First-principles data

Calculations on P63mc ZnS(0001)B [4H polytype] on Fd-3m C(111), fit 2 with r²SCAN+rVV10 with HSE06 band edges yield a ΔE_v (ZnS relative to C) of -0.167 eV and a ΔE_c (ZnS relative to C) of -2.03 eV.